DFT results

Task: estimate the r²SCAN+rVV10 result for one Ca atom on free-standing monolayer 1T-TiS2 with two S vacancies, one in each face and as close as they can be (at the transition state for passing through) (remark: the spin state depends on the k-mesh; the highest hop lies on one face, not in the crossing).
Answer: μ_Ca (Hirshfeld) 0.03 Bohr magnetons and total magnetisation 6 Bohr magnetons

Q: What does r²SCAN+rVV10 give for a lone Ca atom on free-standing graphene with a N–O alternately co-doped double vacancy (4 rim atoms substituted) (transition-state structure for through-plane migration across the sheet) (remark: the spin state depends on the k-mesh)?
A: The μ_Ca (Hirshfeld) is 0.02 Bohr magnetons and the total magnetisation is 0.86 Bohr magnetons.